Computed values

SnSi4C5 (space group R3m), under biaxial strain of +3% in the (0001) plane
functional: GFN1-xTB (tight binding)
computed minimum direct band gap: 2.868 eV

CdHgCl2Br2 (space group P2_1/m), +0.8% strain applied along the [010] axis
functional: vdW-DF2
remark: doubtful
directionally averaged hole effective mass (harmonic mean): 1.159 m₀